First-principles data

With LDA, we obtain for Zn2Co3Ti (space group #123) an average DOS within approximately ±0.2 eV of the Fermi level of 0.625 states/eV per atom.
With r2SCAN, we obtain for AlZr2N (space group #160) an average DOS within approximately ±0.2 eV of the Fermi level of 0.393 states/eV per atom, an average band velocity magnitude at EF of 4.659 10⁵ m/s, a ħω_p (directional average) of 3.926 eV, a basal-plane Drude plasma energy ħω_p of 4.304 eV, a Drude plasma frequency for light polarized along c of 3.033 eV and an orientationally averaged ρλ figure of merit of 16.71 10⁻¹⁶ Ω m².
With PBEsol, we obtain for CrNb6 (space group #12) an average DOS within approximately ±0.2 eV of the Fermi level of 1.262 states/eV per atom, a polycrystalline shear modulus in the Voigt-Reuss-Hill approximation of 24.24 GPa, a Hill-averaged Young's modulus of 69.74 GPa, a Poisson's ratio (Hill) of 0.439, a longitudinal wave velocity of the polycrystalline aggregate of 5.047 km/s and a transverse sound velocity vt of the polycrystalline aggregate of 1.670 km/s.
Calculations on Ga2NAs (space group #160) (at 6 GPa) with SCAN yield an average DOS within approximately ±0.2 eV of the Fermi level of 0.106 states/eV per atom.
With r2SCAN, we obtain for MoV (space group #65) an average DOS within approximately ±0.2 eV of the Fermi level of 0.868 states/eV per atom, an average band velocity magnitude at EF of 5.189 10⁵ m/s, a ħω_p (directional average) of 7.375 eV and an orientationally averaged ρλ figure of merit of 5.985 10⁻¹⁶ Ω m².
With HSE06, we obtain for GaPd6Y (space group #123) an average DOS within approximately ±0.2 eV of the Fermi level of 0.402 states/eV per atom.
Calculations on Ag2LaCaAs2 (space group #164) (at the lattice parameters of CaLaPd2As2) with r2SCAN+SOC yield an average DOS within approximately ±0.2 eV of the Fermi level of 0.312 states/eV per atom.
Calculations on TiAl3-type Pt3Ta (at the lattice parameters of VPt3) with HSE06 yield an average DOS within approximately ±0.2 eV of the Fermi level of 0.260 states/eV per atom and an average band velocity magnitude at EF of 7.329 10⁵ m/s.
With PBEsol, we obtain for Zn2AuCaSi (space group #107) (-3.6% strain along [100], no Poisson relaxation) an average DOS within approximately ±0.2 eV of the Fermi level of 0.324 states/eV per atom, an E(ε) − E(0) of 10.68 meV/atom and a uniaxial stress (tension positive) of -5.125 GPa.
With HISS+SOC, we obtain for AgLi5 (space group #189) an average DOS within approximately ±0.2 eV of the Fermi level of 0.342 states/eV per atom.
With r2SCAN, we obtain for PdRh2Ga3 (space group P4/mmm) an average DOS within approximately ±0.2 eV of the Fermi level of 0.351 states/eV per atom, a ħω_p (directional average) of 5.157 eV, a basal-plane Drude plasma energy ħω_p of 4.620 eV, a Drude plasma frequency for light polarized along c of 6.091 eV, an orientationally averaged ρλ figure of merit of 14.46 10⁻¹⁶ Ω m² and a resistivity–mean free path product in the basal plane of 16.97 10⁻¹⁶ Ω m².
Calculations on Ta2NbC2Si (space group I4mm) with HSE06 yield an average DOS within approximately ±0.2 eV of the Fermi level of 0.164 states/eV per atom.
With OFR2, we obtain for InCrHf2 (space group #123) (+0.8% uniaxial strain parallel to [100]) an average DOS within approximately ±0.2 eV of the Fermi level of 0.660 states/eV per atom, an average band velocity magnitude at EF of 3.219 10⁵ m/s, an E(ε) − E(0) of 0.369 meV/atom and a uniaxial stress (tension positive) of 1.067 GPa.
Calculations on Sn2Zn2CaSr (space group #156) with LDA yield an average DOS within approximately ±0.2 eV of the Fermi level of 0.138 states/eV per atom.
Calculations on ordered HgS0.8Se0.2 (space group #139) (at the lattice parameters of Pb5S4Se) with r2SCAN+rVV10 yield an average DOS within approximately ±0.2 eV of the Fermi level of 0.660 states/eV per atom.
Calculations on In2B3P5 (space group #44) with PBEsol yield an average DOS within approximately ±0.2 eV of the Fermi level of 0.110 states/eV per atom, a polycrystalline shear modulus in the Voigt-Reuss-Hill approximation of 56.16 GPa, a Hill-averaged Young's modulus of 141.1 GPa, a Poisson's ratio (Hill) of 0.256, a longitudinal wave velocity of the polycrystalline aggregate of 6.235 km/s and a transverse sound velocity vt of the polycrystalline aggregate of 3.570 km/s.